Simulation summary

Compound & Symmetry & Case & Theory & Result \\
\hline
SbAsTeSe2 & R3m & - & rev-vdW-DF2 & density 6.00 g/cc; formation energy with respect to competing phases -5 meV atom⁻¹ \\
β-CuB4O7 & - & - & r2SCAN+U+rVV10 & shear modulus G 146 GPa; modulus of elasticity 362 GPa \\
VS2 & P63/mmc & - & r2SCAN+rVV10 & energy barrier for interlayer sliding 2.13 meV/Å^2; interlayer sliding barrier (at the harder gap if there are two) 2.13 meV/Å^2 \\
K2CdTe2 (potassium cadmium telluride) & Ibam & (130) facet & r2SCAN+rVV10 & γ_surf 0.29 J m-2 \\